First-principles data

Task: estimate the r2SCAN meta-GGA result for Cs3Rb5Te4 (Pm).
Answer: average distance d_avg from Cs to the 4 nearest atoms 3.827 angstrom and average distance d_avg from Rb to the 4 nearest atoms 3.793 angstrom

Q: What does HSE06 hybrid DFT give for CsKTlTaSe4 (I222)?
A: The average distance d_avg from Cs to the 4 nearest atoms is 3.645 angstrom.

Q: What does r2SCAN meta-GGA give for ordered Cs1.25Rb0.75Te (Pm)?
A: The average distance d_avg from Cs to the 4 nearest atoms is 3.909 angstrom and the average distance d_avg from Rb to the 4 nearest atoms is 3.755 angstrom.